Calculated properties

1. the gas-phase reaction SbH2(NEt2) → SbH2(NHEt) + C2H4: CCSD(T)//PBE0-D3(BJ) (remark: not checked against measurements) reaction enthalpy ΔHr at T = 298 K 69.3 kJ mol⁻¹
2. gaseous Ru(dmbd)(CO)2⁻, doublet, anion of: dicarbonyl(2,3-dimethylbutadiene)ruthenium: ωB97X-D3(BJ) shortest central atom–ligand distance d(Ru–C) 1.866 angstrom, longest Ru–C distance from the central atom to a ligand 2.203 angstrom, angle C-Ru-C 97 degrees, smallest C-Ru-dmbd angle 124 degrees, largest C-Ru-dmbd angle 131 degrees
3. β-Si3N4 in P63/m, Zn on Si's site, charge -2, no free-carrier scattering, 1e20 defects/cm³: PBEsol (partly with r2SCAN force constants) + T-matrix and Boltzmann transport (remark: the same calculation in r2SCAN missed its lab check on dopants that give free carriers; the defect's scattering is probably a little low; may not be converged in the phonon mesh; this method makes the pure crystal's conductivity far too high) κ_lat perpendicular to c at 300 K 51.3 W m⁻¹ K⁻¹, lattice thermal conductivity along the c axis at 300 K 91.0 W m⁻¹ K⁻¹
4. hydroxylated m-ZrO2(-111) with 4.5 × 10¹⁴ bridging OH/cm², reaction Mo(MeCp)(CO)2(NO) → Mo(MeCp)(CO)(NO)* + CO (Mo(MeCp)(CO)2(NO) = dicarbonyl(methylcyclopentadienyl)(nitrosyl)molybdenum), simulation cell cross-section 1.33 nm²: HSE06-D3(BJ)//r2SCAN+rVV10 (remark: r2SCAN+rVV10 missed its lab check on barriers; a lower path may exist) activation barrier relative to the adsorbed state 1.00 eV, ΔETS (vs. separated reactants) -0.22 eV
5. layered hexagonal phase of AlN with a scandium cation fraction of 41.7%, constrained to stay flat, εxx = εyy = 0% referred to the wurtzite phase's (0001) plane, one SQS realization, Al28Sc20N48: r2SCAN+rVV10 (remark: not checked against measurements) energy relative to the wurtzite film 169.6 meV per formula unit
6. CH3NH2 adsorbed on the Ru (10-15) facet: detailed balance with unit sticking on rev-vdW-DF2 (remark: this method missed its lab check on binding energies) log10 k_des (s⁻¹) at 200 °C 0.6, log10 k_des (s⁻¹) at 300 °C 3.3, log10 k_des (s⁻¹) at 400 °C 5.1
7. step MoF6* + H* → MoF5* + HF* on Mo(110) with a preadsorbed H coverage of 10.7 nm⁻², cell cross-section 1.12 nm^2: r2SCAN+rVV10//rev-vdW-DF2 (remark: the same calculation in rev-vdW-DF2 missed its lab check on clean surfaces' barriers; a bond is so stretched that an adsorbate may be little more than its pieces; an adsorbed state may be short-lived; a ligand has nearly left the adsorbed molecule) reaction barrier referenced to the separately adsorbed reactants 1.29 eV
8. electron-impact fragmentation of SiOCl gas into the cation SiCl⁺ and the atomic anion O⁻: CCSD(T)//ωB97X-D3(BJ) (remark: not checked against measurements) thermodynamic threshold (T = 0 K) 11.47 eV
9. gas-phase dissociative ionization e⁻ + SiHMe(OEt) → SiH(OEt) + CH3⁺ + 2 e⁻: PBE0-D3(BJ)//ωB97X-D3(BJ) (remark: not checked against measurements) thermodynamic threshold (T = 0 K) 12.37 eV
10. Al7BN8 in Cm, Ga on Al's site, an ordered alloy, on the 4b site with 4 N neighbours at a mean 1.90 Å, with the pure elements as reservoirs: r2SCAN with HSE06 band edges (remark: not checked against measurements) formation energy ΔEf with the Fermi level at the center of the bandgap 1.92 eV, favored charge state for the Fermi level at the gap center 0.00 e
11. breaking of the Si-Sn bond in a cluster model of SiGeSn, SiF3-SnH3, on reaction with HF in the aqueous phase, 3 extra explicit H2O, [etchant] = 1 M, associative alternative to the lowest pathway found: ωB97M-V/SMD//B3LYP-D4 (remark: this method missed its lab check) Gibbs free energy of activation ΔG‡ at 25 °C for the greatest climb from the reactants or any previously reached minimum 59.8 kJ mol⁻¹
12. Cl/Si(100), coverage 1.7 Cl nm⁻², adsorbed on the clean p(2×2) buckled-dimer reconstruction, removal of one surface atom as SiCl2(g), 1.18 nm^2 surface supercell: r2SCAN+rVV10 (remark: not checked against measurements; an upper bound) removal energy of the most easily removed site found, with surface species providing any ligands 5.39 eV
13. a 3-atom Cu cluster on monolayer MoTe2, unreacted with the surface: rev-vdW-DF2 (remark: the same calculation in r2SCAN+rVV10 missed its lab check) energy of the heaped or upright form less the flat-lying form -0.28 eV
14. amorphous ternary oxide containing indium and zinc in a mole ratio of 1 to 1, In atom (bonded to 5 O at 2.03 to 2.21 Å), defect-free quenched configuration #2: HSE06 on r2SCAN geometries (remark: such values missed their lab check, which had only other elements; a learned potential made the glass; the sign means little, as η is near 1) ¹¹⁵In nuclear quadrupole coupling constant (C_Q) 209 MHz
15. adsorbed CH2CNH on Al-terminated RuAl(100): detailed balance with unit sticking on rev-vdW-DF2 (remark: this method missed its lab check on binding energies) log10 k_des (s⁻¹) at 200 °C -6.9, log10 k_des (s⁻¹) at 300 °C -2.5, log10 k_des (s⁻¹) at 400 °C 0.6
16. an O vacancy near the interface of amorphous HfO2 on monolayer WSe2, 2.0 Å into the amorphous HfO2 from interface 1, total charge 0, reaction: the O vacancy + H2 → 2 H on its cations: HSE06+D3(BJ) (remark: one path at one site in one model; the start was held apart, and is no minimum; the H2 is bound to the site; not checked against measurements) reaction energy ΔEr (EFS − EIS) -1.81 eV
17. amorphous InGaZnO4 with a surface OH concentration of 6.9 per nm², reaction O-SiH2(NHtBu)* + H2O → O-SiH2(OH)* + tBuNH2 (co-reactant's ligand exchange; following O-H* + SiH2(NHtBu)2 → O-SiH2(NHtBu)* + tBuNH2; the grafted Si is bonded to one O of the surface), periodic surface cell, 1.16 nm²: rev-vdW-DF2//r2SCAN+rVV10 (remark: not checked against measurements; one patch of a glass that a learned potential made) energy of adsorption before reaction, with negative values for bound states -0.60 eV, overall reaction energy, from separated reactants to separated products -0.34 eV, pre-desorption reaction energy, from separated reactants to adsorbed products -0.82 eV, E_des (product) 0.48 eV
18. the gas-phase dissociative electron attachment e⁻ + P(NMe2)2 → P(NMe2)⁻ + NMe2: B2GP-PLYP-D3(BJ)//ωB97X-D3(BJ) (remark: not checked against measurements) thermodynamic threshold (T = 0 K) 2.17 eV
19. (100) face of cubic TaN carrying 10.4 adsorbed oxygen atoms per nm², with no adsorbates beforehand, 0.77 nm^2 surface supercell: r2SCAN+rVV10 (remark: a rebuilt layer, which a real surface needn't reach; from a provisional projection; r2SCAN+rVV10's magnetism here may be an artefact; the slab may be too thin; the starting surface has a lower form) mean pre-modification ICOHP of the unbroken back bonds to N for a lifted surface Ta atom that binds 3 added O -3.90 eV, ICOHP on the modified surface averaged over the intact backbonds to N neighbors of a raised surface Ta bearing 3 added O -4.01 eV
20. a-InGaZnO (In:Ga:Zn = 5:1:3), O atom (bonded to 2 In, 1 Ga and 1 Zn; 2.93 Å from the defect) at interstitial H (charge -1; as a hydroxyl; nearest metals Zn at 2.3 Å, Zn at 2.6 Å, Zn at 2.6 Å, In at 2.7 Å and Ga at 3.0 Å): HSE06 on r2SCAN geometries (remark: such values missed their lab check; a learned potential made the glass; it may ionize in a larger cell; metals trap two of the electrons, and in HSE06 such forms are almost never as stable as charge +1; the sign means little, as η is near 1) NQCC C_Q for ¹⁷O 1.66 MHz
21. clean alpha-Al2O3 (0001), ordered monolayer of the sulfonic acid C18H38O3S (R-SO3H → RSO3* + H*, R = octadecyl, H* on a surface anion), surface density 2.56 molecules per nm², 1 in each cell: BEEF-vdW on rev-vdW-DF2 geometries (remark: this kind of calculation missed its lab check; such changes were mostly too negative) ΔWF upon coating (vacuum-level offset, band bending not included) -0.23 eV
22. junction with 2 atomic layers of NaCl-type TiN(001) between two hcp Ru(0001) electrodes, bottom-to-top order, 16:11:16 commensurate interface supercell (surface cells per layer), max. strain 2.1%, layer-to-layer twist of close-packed rows 4°, then 4°: r2SCAN meta-GGA (remark: this method missed its lab check; an idealized interface) adhesion strength as work of adhesion, TiN to overlying Ru 2.02 J/m²
23. free-standing GaSe monolayer with C at the Se site: HSE06 hybrid DFT (remark: such values missed their lab check) (0/-1) acceptor level above the valence band 1.55 eV, (0/-1) acceptor level below the conduction band 1.30 eV, (0/-1) transition level referenced to vacuum -4.76 eV
24. gas-phase reaction WCl5 + Si(NH2)(OSiH3)3 → W(NH2)Cl4 + SiCl(OSiH3)3, second reactant: a molecular model of an amino group on oxide; surface modeled: silicon oxynitride: transition-state theory with Eckart tunneling on r2SCAN-D4//ωB97X-D3(BJ) (remark: not checked against measurements; overstated, as the saddle lies below the reactants; strong spin-orbit coupling is left out) log10 k at 100 °C (high-pressure limit, k in cm³ molecule⁻¹ s⁻¹) -17.9, log10 k at 200 °C (high-pressure limit, k in cm³ molecule⁻¹ s⁻¹) -17.7, log10 k at 300 °C (high-pressure limit, k in cm³ molecule⁻¹ s⁻¹) -17.5, log10 k at 400 °C (high-pressure limit, k in cm³ molecule⁻¹ s⁻¹) -17.4